Calculated properties

Calculations on a surface Hf atom (bonded to 7 O, and to F of the adsorbate; 3.7 Å below the adsorbate-free surface's top heavy atom) beside intact adsorbed ClF3 on OH-terminated amorphous HfO2 (6.7 OH nm⁻²) (adsorbate coverage of 0.84 per nm²) with PBEsol ΔSCF on r2SCAN+rVV10 geometries (remark: its lab check passed, but had no case like this; one small patch, and a learned potential made the glass; its calibration, in a metal, may not carry over; at best metastable, as a reacted form is lower; less sure for a transition metal in a compound) yield a core-level Hf 4f7/2 binding energy (from the vacuum level of the adsorbate-free surface, calibrated to one measured line) of 20.72 eV.